DFT results

1. Zr-doped antipolar orthorhombic Pbca HfO₂ with 50% of the cation sites occupied by Zr, zero external stress, random alloy modelled by one Hf₁₆Zr₁₆O₆₄ SQS: DFT-r2SCAN calculated bandgap (counting any defect levels) 4.50 eV
2. polar orthorhombic HfO₂ in Pca2₁, carbon replacing oxygen adjacent to an interstitial hydrogen atom, charge -1, at a 4-fold site of O, C1 symmetry, local vibrational mode: the 2nd highest of 3, a bend or wag of H across its bond to C: HSE06 at r2SCAN's lattice wave number within the harmonic approximation 1027 cm⁻¹
3. CCHCHCHC on Ru(0001) with 9.8 preadsorbed O atoms per nm², A = 1.02 nm²: RPBE//rev-vdW-DF2 (remark: the same calculation in rev-vdW-DF2 missed its lab check on clean surfaces) formation energy w.r.t. CH₄(g) + H₂(g) 7.26 eV, change in adsorption energy relative to the clean surface (positive = weaker binding) 1.66 eV
4. β-Si₃N₄(0001) terminated with 6.0 NH₂/nm² and 6.0 NH/nm², etch step (*N)2(*NH)Si(NH2) + HF(g) → (*N)2(*NH)SiF + NH3(g) (HF replacing NH2, with a neighbouring group of the surface as the proton's relay), cell area 1.50 nm²: ωB97M-V//r2SCAN+rVV10 with a CCSD(T) cluster correction (remark: not checked against measurements) pre-reaction adsorption energy, negative for a bound state -0.64 eV, ΔE_rxn (separated reactants → separated products) -0.96 eV, ΔE from separated reactants to adsorbed products, prior to desorption -1.34 eV, ΔE_des of the gaseous product 0.39 eV
5. a-Ga-Zn-O (cation ratio Ga:Zn = 5:1), O atom (bonded to 3 Ga; 2.40 Å from the defect) at an O vacancy holding two H (charge 0; as two H on metals; the missing O was bonded to 3 Ga; nearest metals Ga at 1.6 Å, Ga at 2.0 Å, Ga at 2.1 Å, Ga at 3.5 Å and Ga at 3.5 Å): DFT-r2SCAN (remark: not checked against measurements; a learned potential made the glass; with the core hole its sign may differ) initial-state O 1s core-level binding energy shift relative to the O average in the defect-free film -0.43 eV, initial-state ΔBE(O 1s) vs. the same atom without the defect -0.12 eV
6. thermal ALD of iridium on the Ir(111) surface by exposure to dicarbonyl(ethylcyclopentadienyl)iridium(I), O₂ and CH₃OH in that order, doses: 10 Pa for 2 s then 100 Pa for 10 s then 100 Pa for 10 s, with 5 s purges: a mean-field microkinetic model on optB88-vdW//rev-vdW-DF2 (worse than guessing on published processes) (remark: this model missed its lab check; the precursor already loosens a ligand as it lands; the model has no sink for the precursor's carbon, so any that stays limits growth; unlimited, CVD-like growth from an endless supply of gas, with solid C favoured) net growth per cycle of iridium at a deposition temperature of 200 °C 1.8 atoms/nm², net growth per cycle of iridium at a deposition temperature of 300 °C 38 atoms/nm²
7. quartz (SiO₂) in P3₂21, beryllium replacing silicon, lowest-energy configuration for each charge state: DFT-HSE06 (remark: the spin is unsure; depends on the cell's size; not checked against measurements) relaxation volume ΔV_rel of the 0 charge state 8.7 Å^3, slope of the defect formation energy versus biaxial strain in the (001) plane (tensile positive) for charge state 0 -81 meV/%, lowest slope of formation energy vs. tensile strain among defect orientations, uniaxial stress along [100], charge 0 -66 meV/%, rate of change of the formation energy with uniaxial-stress tensile strain along [100], q = 0, highest value over orientations 11 meV/%
8. bare (010) surface of β-Ga₂O₃, reaction Ga(Me2amd)3* + 3 H* (on O) → Ga vacancy holding 3 H + Ga(Me2amd)3(g) (Me2amd = N,N'-dimethylacetamidinate) at a top Ga atom (originally bonded to 3 O), cell area 1.37 nm²: ωB97M-V//r2SCAN+rVV10 (remark: not checked against measurements; a state may be metastable; crowded by its periodic images; the surface is metastable, as it has a lower form) energy cost of releasing the etch product from the surface into the gas phase 5.25 eV
9. gaseous Ru(allyl)Cl(CO)2⁺, doublet, cation of: (allyl)dicarbonylchlororuthenium: ωB97X-D3(BJ) Hirshfeld charge q(Ru) 0.50 e, net charge on the allyl group from Hirshfeld population analysis 0.30 e, Hirshfeld charge q(Cl) -0.10 e, minimum Hirshfeld charge on a single CO ligand 0.13 e, most positive Hirshfeld fragment charge of any coordinated CO 0.18 e, Ru Hirshfeld spin population 0.56
10. free pair of neutral titanium and copper atoms, state: lowest found, energy reference: free atoms: scalar-relativistic PBE0 (remark: not checked against measurements) interaction potential at an internuclear distance of 0.5 Å 1113.0 eV, interaction potential at an internuclear distance of 0.6 Å 574.7 eV, interaction potential at an internuclear distance of 0.7 Å 319.5 eV, interaction potential at an internuclear distance of 0.8 Å 189.5 eV, interaction potential at an internuclear distance of 0.9 Å 116.5 eV, interaction potential at an internuclear distance of 1 Å 72.13 eV
11. Ga_Rh in RhSi(011) (structure type MnP, Si termination, depth 0.8 Å), cell edges b₀ < a₀ < c₀: r2SCAN+rVV10 on rescaled rev-vdW-DF2 geometries (remark: the same calculation in rev-vdW-DF2 missed its lab check on pure metals; reference state: a whole plane shifted sideways, so it may depend on the slab's size) segregation energy relative to the equivalent site 3.3 Å below the surface (negative if this site is favored) -0.56 eV
12. Ge in P6₃/mmc, substitutional Sn on the Ge site at the I3 (T2) (0001) stacking fault, in the q = 0 charge state: PBEsol on rescaled r2SCAN geometries (VASP) (remark: not checked against measurements) ΔE_seg (site adjacent to the fault plane, nearest position, negative = segregation favored) 0.009 eV